DFT results

Sm4Si2O7Te3 in I41/amd, no. 141 | r2SCANh | ρ_calc: 6.84 g/cm³ | signed distance to the hull of all other phases (positive above): 57 meV atom⁻¹